Computed values

crystal	system	functional	remark	result
Ti single atom on free-standing 1L h-BN with a four-atom vacancy cluster (one N plus three neighbours) terminated by 6 H, one per rim atom	at the transition state for crossing the sheet	r²SCAN+rVV10	-	distance from the sheet's mid-plane 0.00 Å; atoms-in-molecules (AIM) charge on Ti 0.41 e; μ_Ti (Hirshfeld) 2.95 Bohr magnetons; net spin magnetization 4 Bohr magnetons; minimum Ti–N separation 2.25 Å; E_def of the sheet 0.90 eV
one Ni atom on free-standing monolayer 1H-MoS2 with a 21.8° tilt boundary of pentagons and heptagons, with Mo-Mo bonds	where it lands	r²SCAN+rVV10	this method missed its lab check	distance from the sheet's mid-plane 1.09 Å
one Xe atom on free-standing monolayer h-BN with a four-atom hole (one N and its three neighbours) whose 6 rim atoms are replaced by O	at the transition state for passing through	r²SCAN+rVV10	-	distance from the midplane of the sheet 0.10 Å; lateral separation from the defect centre 0.06 Å; partial charge on Xe (Bader) 0.06 e; nearest-neighbor distance from guest Xe to sheet O 2.79 Å; aperture expansion (mean in-plane nearest-neighbor displacement away from the guest) 0.15 Å; maximum atomic displacement Δr_max within the membrane 0.94 Å
single aluminum adatom on suspended monolayer MoS₂ (1H polytype) without defects	at the transition state for crossing the sheet	r²SCAN+rVV10	-	distance from the sheet's mid-plane 0.25 Å; atoms-in-molecules (AIM) charge on Al 2.32 e; μ_Al (Hirshfeld) 0.06 Bohr magnetons; net spin magnetization 1 Bohr magnetons; minimum Al–Mo separation 2.27 Å; minimum Al–S separation 2.28 Å
single Fe adatom on a free-standing pristine GaS monolayer	at the transition state for crossing the sheet	r²SCAN+rVV10	-	distance from the sheet's mid-plane 4.00 Å; atoms-in-molecules (AIM) charge on Fe 0.37 e; μ_Fe (Hirshfeld) 3.70 Bohr magnetons; net spin magnetization 4 Bohr magnetons; minimum Fe–S separation 2.46 Å; E_def of the sheet 0.06 eV
one He atom on free-standing pristine monolayer InSe	at the equilibrium physisorption geometry	r²SCAN+rVV10	-	distance from the midplane of the sheet 5.87 Å; partial charge on He (Bader) 0.00 e; nearest-neighbor distance from guest He to sheet Se 3.83 Å; maximum atomic displacement Δr_max within the membrane 0.00 Å; total magnetic moment μ_tot (spin contribution) 0.00 Bohr magnetons
lone nickel atom on a free-standing one-layer 1T-ZrS₂ membrane with two S vacancies, one in each face and as near each other as possible	at the transition state for crossing the sheet	r²SCAN+rVV10	-	distance from the sheet's mid-plane 0.49 Å; atoms-in-molecules (AIM) charge on Ni -0.64 e; minimum Ni–Zr separation 2.43 Å; E_def of the sheet 0.18 eV
single Ag atom on freestanding 1H-phase MoSe₂ monolayer with both Se atoms removed from each of two neighbouring columns	at its energetically most favourable site	r²SCAN+rVV10	-	distance from the sheet's mid-plane 2.16 Å; atoms-in-molecules (AIM) charge on Ag 0.08 e; μ_Ag (Hirshfeld) 0.02 Bohr magnetons; net spin magnetization 1 Bohr magnetons; minimum Ag–Mo separation 2.78 Å
one Y atom on a free-standing trigonal-prismatic (1H) MoTe₂ monolayer lacking one Te atom in the upper face and the Te atom directly beneath it	at its adsorption site	r²SCAN+rVV10	this method missed its lab check	distance from the sheet's mid-plane 2.25 Å
isolated Mg atom on suspended single-layer h-BN with a V_B defect whose 3 nearest-neighbour atoms are replaced by O	at its adsorption site	r²SCAN+rVV10	this method missed its lab check	distance from the sheet's mid-plane 3.03 Å
one He atom on free-standing monolayer h-BN with a six-atom hole (one ring) whose 6 rim atoms each carry one H	at the equilibrium physisorption geometry	r²SCAN+rVV10	-	distance from the midplane of the sheet 2.48 Å; lateral separation from the defect centre 0.56 Å; partial charge on He (Bader) 0.00 e; nearest-neighbor distance from guest He to sheet H 2.96 Å; nearest-neighbor distance from guest He to sheet B 3.62 Å; nearest-neighbor distance from guest He to sheet N 3.54 Å
lone cobalt atom on a free-standing one-layer 1T-ZrS₂ membrane with two S vacancies, one in each face and as near each other as possible	at the transition state for crossing the sheet	r²SCAN+rVV10	-	distance from the sheet's mid-plane 0.43 Å; atoms-in-molecules (AIM) charge on Co -0.51 e; μ_Co (Hirshfeld) 1.29 Bohr magnetons; net spin magnetization 1 Bohr magnetons; minimum Co–Zr separation 2.31 Å; minimum Co–S separation 2.40 Å
one K atom on a free-standing trigonal-prismatic (1H) MoS₂ monolayer lacking one S atom in the upper face and the S atom directly beneath it	at its adsorption site	r²SCAN+rVV10	this method missed its lab check	distance from the sheet's mid-plane 3.32 Å
single cesium adatom on suspended monolayer MoSe₂ (1H polytype) without defects	at the transition state for crossing the sheet	r²SCAN+rVV10	-	distance from the sheet's mid-plane 0.00 Å; atoms-in-molecules (AIM) charge on Cs 0.54 e; μ_Cs (Hirshfeld) 0.08 Bohr magnetons; net spin magnetization 1 Bohr magnetons; minimum Cs–Mo separation 2.51 Å; minimum Cs–Se separation 2.87 Å
one Bi atom on free-standing graphene with a divacancy whose 4 rim atoms are replaced by N and O in turn	at the transition state for passing through	r²SCAN+rVV10	the highest hop lies on one face, not in the crossing	distance from the sheet's mid-plane 1.16 Å; atoms-in-molecules (AIM) charge on Bi 1.48 e; minimum Bi–O separation 2.12 Å; minimum Bi–N separation 2.31 Å; E_def of the sheet 4.02 eV
Ca (single atom) / free-standing pristine 1L 1T-PtSe₂	at the transition state for crossing the sheet	r²SCAN+rVV10	-	distance from the sheet's mid-plane 0.00 Å; atoms-in-molecules (AIM) charge on Ca 1.42 e; μ_Ca (Hirshfeld) 0.00 Bohr magnetons; net spin magnetization 0 Bohr magnetons; minimum Ca–Pt separation 2.67 Å; minimum Ca–Se separation 2.82 Å
one K atom on free-standing monolayer 1H-TaS2 with one Ta vacancy	where it lands	rev-vdW-DF2	the same calculation in r2SCAN+rVV10 missed its lab check	distance from the sheet's mid-plane 3.86 Å
single F atom on a pristine freestanding h-BN monolayer	translocation transition state	r²SCAN+rVV10	bonds of the sheet break open	distance from the midplane of the sheet 0.22 Å; partial charge on F (Bader) -0.85 e; magnetic moment in the PAW sphere of F 0.03 μB; nearest-neighbor distance from guest F to sheet B 1.30 Å; maximum atomic displacement Δr_max within the membrane 1.92 Å; distortion energy of the sheet 8.70 eV
one W atom on free-standing graphene with a 555-777 divacancy	at its adsorption site	r²SCAN+rVV10	this method missed its lab check	distance from the sheet's mid-plane 1.01 Å
one V atom on free-standing pristine monolayer 1H-TaS2	where it lands	rev-vdW-DF2	the same calculation in r2SCAN+rVV10 missed its lab check	distance from the sheet's mid-plane 2.06 Å
one Mg atom on substrate-free graphene with a hexagonal six-atom vacancy whose 6 undercoordinated edge atoms are exchanged for O	at the transition state for crossing the sheet	r²SCAN+rVV10	-	distance from the sheet's mid-plane 1.03 Å; atoms-in-molecules (AIM) charge on Mg 0.66 e; minimum Mg–O separation 2.42 Å; E_def of the sheet 0.07 eV
single Co atom on unsupported pristine monolayer hexagonal BN at 2% equibiaxial tensile strain	at the transition state for crossing the sheet	r²SCAN+rVV10	-	distance from the sheet's mid-plane 0.41 Å; atoms-in-molecules (AIM) charge on Co 0.33 e; μ_Co (Hirshfeld) 1.04 Bohr magnetons; net spin magnetization 1 Bohr magnetons; minimum Co–B separation 1.78 Å; minimum Co–N separation 1.79 Å
single calcium adatom on suspended monolayer NbS₂ (1H polytype) without defects	at its adsorption site	rev-vdW-DF2	the same calculation in r2SCAN+rVV10 missed its lab check	distance from the sheet's mid-plane 3.18 Å
one Zn atom on unsupported monolayer h-BN with a four-atom pore (one B and its three neighbours missing)	at the transition state for crossing the sheet	r²SCAN+rVV10	-	distance from the sheet's mid-plane 0.00 Å; atoms-in-molecules (AIM) charge on Zn 0.38 e; μ_Zn (Hirshfeld) 0.00 Bohr magnetons; net spin magnetization 0 Bohr magnetons; minimum Zn–B separation 2.38 Å; E_def of the sheet 0.58 eV